* α-PdCl2(110), top Pd atom (originally bonded to 4 Cl) carrying 2 N2H4, 1.55 nm² cell: r2SCAN+rVV10 Bader net atomic charge (NAC) of Pd 0.70 e, Σq_Bader over the ligands 0.71 e, displacement of the Pd atom away from the surface 1.68 Å, bond length from the Pd atom to its nearest bonded surface atom 2.34 Å, remaining surface coordination of the Pd atom, ligands excluded 1
* GeAsSe in Pnna, interstitial Pd: r2SCAN+rVV10 Q_Bader(Pd), q = +2 0.08 e, Q_Bader(Pd), q = +1 0.04 e, Q_Bader(Pd), q = 0 -0.10 e